Computed values

PW91 gives a neutral Ge vacancy (next to 2 Ge and 2 Sn) in Si4Ge3Sn (Pmm2) (32-atom cell, from the pure elements) (remark: doubtful) an energy of formation of 1.5 eV.
r²SCAN predicts that a neutral Ag monovacancy in Na3Ag2Cl5 (Immm, No. 71) (30 atoms per supercell, pure elements as reference) has an energy of formation of 1.0 eV.
PBE predicts that a neutral Mo monovacancy in TaMoSe4 (P-6m2, No. 187) (24 atoms per supercell, pure elements as reference) (remark: doubtful: it includes the strain energy of another functional's geometry) has an energy of formation of 5.0 eV.
LDA gives a neutral B monovacancy in calcite-type gallium borate (R-3c, No. 167) (40 atoms per supercell, pure elements as reference) (remark: doubtful: it includes the strain energy of another functional's geometry) an energy of formation of 11.2 eV.
PBE gives a neutral Al monovacancy (next to 3 As and 1 P) in In2Al2P3As (R3m, No. 160) (32 atoms per supercell, pure elements as reference) (remark: doubtful) an energy of formation of 3.9 eV.
vdW-DF-cx predicts that a neutral Mo monovacancy in cubic Laves phase ZrMo2 (molybdenum-rich, 24 atoms/cell) (remark: doubtful: it includes the strain energy of another functional's geometry) has an energy of formation of 3.7 eV.
PET-OMAD-S (machine-learned potential) gives a neutral Zr monovacancy in HfZr (P-6m2, No. 187) (zirconium-rich, 36 atoms/cell) an energy of formation of 2.1 eV.
PBEsol gives a neutral In monovacancy (site 3 of 3) in In3AlO6 (R3, No. 146) (40 atoms per supercell, pure elements as reference) an energy of formation of 8.0 eV.
r²SCAN predicts that a neutral interstitial H atom in Al3BN4 (P-42m, No. 111) (+2.4% biaxial (001) strain, 32-atom supercell, elemental reference states) (remark: doubtful: it includes the strain energy of another functional's geometry) has an energy of formation of 1.3 eV.
BLYP predicts that a neutral Se monovacancy (site 2 of 3) in Mo2SSe3 (P-6m2, No. 187) (36 atoms per supercell, pure elements as reference) (remark: doubtful: it includes the strain energy of another functional's geometry) has an energy of formation of 1.8 eV.
r²SCAN+D3(BJ) predicts that a neutral Ge vacancy in β-Ge3N4 (P63/m) (28-atom cell, N-rich) (remark: doubtful: it includes the strain energy of another functional's geometry) has an energy of formation of 8.8 eV.
MACE-MPA-0 (machine-learned potential) predicts that a neutral Al monovacancy (site 2 of 2) in InAl2Sb3 (P3m1, No. 156) (24 atoms per supercell, pure elements as reference) has an energy of formation of 1.5 eV.
PBEsol predicts that a neutral Ag monovacancy in ScAg2Al (Fm-3m, No. 225) (32 atoms per supercell, pure elements as reference) has an energy of formation of 1.0 eV.
PBEsol predicts that a neutral interstitial H atom in Mg6SiGe2 (Immm, No. 71) (36 atoms per supercell, pure elements as reference) has an energy of formation of 0.8 eV.
SevenNet-l3i5 (machine-learned potential) predicts that a neutral Se monovacancy (next to 3 Ta) in TaMoS2Se2 (R3m, No. 160) (24 atoms per supercell, pure elements as reference) (remark: doubtful: it includes the strain energy of another functional's geometry) has an energy of formation of 1.9 eV.
PET-OMAD-S (machine-learned potential) gives a neutral C vacancy (site 3 of 3) in Si5C3Ge2 (Cm) (30-atom cell, from the pure elements) an energy of formation of -1.1 eV.